We ran r²SCAN+rVV10 on the reaction Si-O + NH3 → Si-NH2 + H-O of one molecule with one Si-O bond in amorphous carbon-doped silicon oxide (SiCOH) with a methyl/Si molar ratio of unity (represented by Si22C22O33H66) (at one 1.63 Å bond picked as typical, with the attacked Si bonded to 3 O and 1 C, and the leaving O to 2 Si at an angle of 148° to the bond, at the transition state) (remark: the glass is a bond-switching model) and found that its Bader charge of the attacked Si is 3.12 e, its Bader charge of the leaving O is -1.55 e, its Bader charge of the molecule's N is -1.49 e and its Bader charge of the transferred H is 0.56 e.